Calculated properties

We ran r²SCAN on a lanthanum atom occupying a titanium lattice site in rhombohedral barium titanate and found that its La–O nearest-neighbour bond length for charge +1 is 2.24 Å and its off-centre displacement of the La atom at charge +1 is 0.23 Å.